Calculated properties

r2SCAN gives the Σ5 (310)[001] symmetric tilt GB in CsCl-type NiAl with Cl on Ni sites (1.29 solute atoms per nm²) a minimum Cl-Ni distance of 2.17 Å, a minimum Cl-Al distance of 2.37 Å and a Δδn (normal expansion, relative to clean GB) of 0.08 Å.